DFT (r2SCAN) run on B2AsP [#156], superlattice with a 1 + 1 repeat finished: computed band gap = 1.2 eV